First-principles data

| Crystal | Symmetry | Functional | Bulk modulus [GPa] | measured |
|---|---|---|---|---|
| Ga6AsP3Sb2 | #1 | PET-OMat-S (machine-learned potential) | 59 | - |
| InGaAl2P4 | R3m | GFN1-xTB (tight binding) | 70 | - |
| HgMg3Zn2S4Se2 | Cm | PET-OMAD-S (machine-learned potential) | 58 | - |
| ZnCd2Hg3Te6 | #1 | MACE-MPA-0 (machine-learned potential) | 35 | - |
| Si5CGe4 | #160 | PET-OMAD-S (machine-learned potential) | 88 | - |
| ordered Al0.25Ga0.75As | #221 | PET-OMAD-S (machine-learned potential) | 76 | - |
| InAlS3 | R32 | PBE | 83 | - |
| GaSb-I | - | MACE-MPA-0 (machine-learned potential) | 49 | bulk modulus = 56 GPa (zincblende) |
| Fe4CoNi3 | Cmmm | EAM (force field) | 140 | - |
| Bi2InSbSe6 | #8 | PET-OMat-S+D3(BJ) (machine-learned potential) | 37 | - |
| Cs3TaO8 | #121 | r2SCAN | 31 | - |
| Ir3Te5Se | #8 | PET-MAD-S 1.6 (machine-learned potential) | 89 | - |
| Al4As3P | P-43m | GFN1-xTB (tight binding) | 69 | - |
| Li4AgCl5 | #139 | PET-MAD-S 1.6 (machine-learned potential) | 37 | - |
| WMoIrCo5 | #38 | PET-OMat-S (machine-learned potential) | 255 | - |
| wurtzite InN | - | MACE-MPA-0 (machine-learned potential) | 113 | bulk modulus = 126 GPa (wurtzite) |
| Na2AlInSi4O12 | #5 | MACE-MPA-0 (machine-learned potential) | 107 | - |
| Sn5SiGe6 | #156 | rev-vdW-DF2 | 45 | - |
| ordered Sn0.125Si0.375Ge0.5 | #215 | PET-OMat-S (machine-learned potential) | 63 | - |
| BaSr3F8 | C2/m | PBEsol | 70 | - |
| TiNbW2Al12 | #139 | PET-OMat-S (machine-learned potential) | 129 | - |
| Cd2ZnTe3 | Cmc21 | bond-order (force field) | 43 | - |
| ordered ZnTe0.25Se0.75 | #215 | PET-MAD-S 1.6 (machine-learned potential) | 56 | - |
| ordered Hf0.75Zr0.25 | #25 | PET-OMAD-S (machine-learned potential) | 95 | - |
| rock-salt SnTe | - | PBEsol | 49 | bulk modulus = 45.7 GPa (cubic, single crystal, 80 K, from single-crystal elastic constants) |
| In3Al3S2Se4 | #8 | SevenNet-l3i5+D3(BJ) (machine-learned potential) | 24 | - |
| B2 ScCu | #221 | r2SCAN | 96 | - |
| ordered Ta0.25Nb0.75N | #25 | PET-OMat-S (machine-learned potential) | 324 | - |
| TiSn3O8 | #21 | PBE | 151 | - |
| FeCoB | #57 | MACE-MPA-0 (machine-learned potential) | 234 | - |
| Mg3I5Cl | #157 | r2SCAN+D3(BJ) | 17 | - |
| CdSnSbBi | #160 | PET-MAD-S 1.6 (machine-learned potential) | 36 | - |